Within harmonic transition-state theory on RPBE//rev-vdW-DF2, BH* → B* + H* on F-precovered Mo(110) (10.7 F/nm²) (slab cell with a surface area of 1.12 nm²) (remark: the layer has a lower arrangement that the search missed; the barrier may be too high, as the path starts above the reactants' lowest state) is found to have a log10 of the backward rate constant in s⁻¹ (300 °C, per site at unit coverages) of 8.6.

the dissociation of adsorbed O3 into adsorbed O2 and O on Ru(0001) with 1.9 preadsorbed Cp ligands per nm² (slab cell with a surface area of 1.59 nm²) was studied in harmonic transition-state theory on rev-vdW-DF2 (remark: this method missed its lab check on clean surfaces' barriers; an adsorbed state may be short-lived; no saddle, as the path falls straight to the products; may be too fast, as any rise to the separated fragments isn't counted; a reactant or product has no intact minimum), where its log10 of the backward rate constant in s⁻¹ (300 °C, per site at unit coverages) equals -12.6.

Within harmonic transition-state theory on r2SCAN+rVV10//rev-vdW-DF2, the surface step MoOCl4* + SiI3* → MoOCl3* + SiClI3* on the silicon-terminated (112) face of tetragonal MoSi2 (remark: the same calculation in rev-vdW-DF2 missed its lab check on barriers; an adsorbate has partly split; the surface itself rearranges; a much lower path may exist) is found to have a log10 of the backward rate constant in s⁻¹ (300 °C, per site at unit coverages) of -12.3.